{"compound": "Ru(0001) (clean surface)", "system": "reaction C4H9S* + H2O → BuSH + OH* at a full inhibitor layer of butanethiol (bound by BuSH → C4H9S* + ½ H2; 5.7 per nm²), A = 1.57 nm², P = 10 Pa", "method": "transition-state theory on optB88-vdW//r2SCAN+rVV10", "remark": "r2SCAN+rVV10 missed its lab check on layers' densities and losses; a higher saddle may lie on the way; the loss may only thin the layer", "log10 of the net rate per site in s⁻¹, ignoring competing reactions (150 °C)": -18.1, "log10 of the net rate per site in s⁻¹, ignoring competing reactions (250 °C)": -13.3, "log10 of the net rate per site in s⁻¹, ignoring competing reactions (350 °C)": -10.1, "log10 of the net rate per site in s⁻¹, ignoring competing reactions (450 °C)": -7.7}
{"compound": "a-Al₂O₃ (7.2 OH/nm²)", "system": "reaction O-H* + MoO2Cl2 → O-MoO2Cl* + HCl at a full inhibitor layer of ethanol (bound by EtOH + OH* → C2H5O* + H2O; 5.4 per nm²), less one molecule per cell,, A = 1.11 nm², P = 10 Pa", "method": "transition-state theory on rev-vdW-DF2//r2SCAN+rVV10", "remark": "not checked against measurements; one patch of a glass that a learned potential made; the slab has a lower form; with estimated vibrations", "log10 of the net rate per site in s⁻¹, ignoring competing reactions (250 °C)": 0.5, "log10 of the net rate per site in s⁻¹, ignoring competing reactions (400 °C)": 0.1, "log10 of the net rate per site in s⁻¹, ignoring competing reactions (550 °C)": -0.1}